Simulation summary

With r²SCAN, we obtain for a neutral La-site vacancy (V_La) in LaSeSn in No. 129 (24-atom supercell) a mean radial displacement of the defect's first coordination shell (positive outward) of 0.066 Å and a displacement d_max of the most displaced host atom of 0.224 Å.
Calculations on a neutral Cd-site vacancy (V_Cd) (next to 3 S and 1 Te) in Cd2Pb2S3Te in No. 6 (32-atom supercell) with r²SCAN yield a mean radial displacement of the defect's first coordination shell (positive outward) of 0.096 Å and a displacement d_max of the most displaced host atom of 0.407 Å.
Calculations on a neutral Sr vacancy in Sr3GeN3 in R-3 (28-atom cell) with r²SCAN yield a mean radial displacement of the defect's first coordination shell (positive outward) of 0.217 Å and a displacement d_max of the most displaced host atom of 0.629 Å.
With r²SCAN, we obtain for a neutral Y-on-Zn antisite defect (Y_Zn) in AuY2Zn in No. 123 (32-atom supercell) a mean radial displacement of the defect's first coordination shell (positive outward) of 0.162 Å and a displacement d_max of the most displaced host atom of 0.207 Å.
Calculations on a neutral Sn-on-As antisite defect (Sn_As) in AsCuS4Sn in No. 74 (28-atom supercell) with r²SCAN yield a mean radial displacement of the defect's first coordination shell (positive outward) of 0.015 Å and a displacement d_max of the most displaced host atom of 0.057 Å.
Calculations on a neutral La-site vacancy (V_La) (3-fold site) in B2CLa in No. 166 (48-atom supercell) with r²SCAN yield a mean radial displacement of the defect's first coordination shell (positive outward) of 0.042 Å and a displacement d_max of the most displaced host atom of 0.159 Å.
With r²SCAN, we obtain for a neutral Zr-on-Li antisite defect (Zr_Li) in InLiPdZr in No. 216 (32-atom supercell) a mean radial displacement of the defect's first coordination shell (positive outward) of 0.076 Å and a displacement d_max of the most displaced host atom of 0.085 Å.
With r²SCAN, we obtain for a neutral Y vacancy (site 1 of 3) in Y8S7 in I4/mmm (30-atom cell) a mean radial displacement of the defect's first coordination shell (positive outward) of -0.010 Å and a displacement d_max of the most displaced host atom of 0.029 Å.
With r²SCAN+rVV10, we obtain for a neutral Se-site vacancy (V_Se) (next to 3 Ge) in Ge2SbSe3 in No. 2 (36-atom supercell) a mean radial displacement of the defect's first coordination shell (positive outward) of -0.204 Å and a displacement d_max of the most displaced host atom of 0.806 Å.
Calculations on a neutral S-site vacancy (V_S) (site 4 of 4) in SSeZr in No. 156 (36-atom supercell) with r²SCAN+D3(BJ) yield a mean radial displacement of the defect's first coordination shell (positive outward) of 0.366 Å and a displacement d_max of the most displaced host atom of 0.383 Å.
Calculations on a neutral In-site vacancy (V_In) in As4Ga3In in No. 156 (32-atom supercell) with r²SCAN yield a mean radial displacement of the defect's first coordination shell (positive outward) of -0.331 Å and a displacement d_max of the most displaced host atom of 0.381 Å.
With r²SCAN, we obtain for a neutral N-site vacancy (V_N) (next to 6 Ta) in CN2Ta2W in No. 156 (24-atom supercell) a mean radial displacement of the defect's first coordination shell (positive outward) of 0.015 Å and a displacement d_max of the most displaced host atom of 0.019 Å.